Simulation summary

Q: What does r2SCAN meta-GGA give for Ti₅As₂S (Pbam, no. 55)?
A: The elastic constant C44 is 109 GPa, the elastic constant C55 is 108 GPa and the elastic constant C66 is 66.6 GPa.

Task: estimate the r2SCAN meta-GGA result for Li3HoBiSb (P3m1).
Answer: N(EF) including spin-orbit coupling 0.04 per eV per atom

Task: estimate the r2SCAN meta-GGA result for Rh₂CuB (Cmcm, no. 63).
Answer: average Rh Bader charge -0.18 e, average Cu Bader charge 0.17 e and average B Bader charge 0.18 e

Q: What does r²SCAN+U give for Cu₅FeO₈ (F4̄3m, no. 216)?
A: The Fe magnetic moment is -3.71 μ_B.

Q: What does r²SCAN+U+rVV10 give for RbBaCrCl₆ (P3̄1c, no. 163)?
A: The distance to the convex hull is 99 meV atom⁻¹ and the crystal density is 2.91 g/cm³.

Q: What does r2SCAN meta-GGA give for Li4GeSiO6 (C2)?
A: The formation energy is -2.39 eV atom⁻¹.

Q: What does r2SCAN meta-GGA give for YPdF6 (P-1)?
A: The mean atomic spin moment of palladium including its induced spin density is 1 μ_B.

Task: estimate the r2SCAN meta-GGA result for Ti₅AgSb₃ (P6₃/mcm, no. 193).
Answer: total ms (with SOC) 0.54 μB per formula unit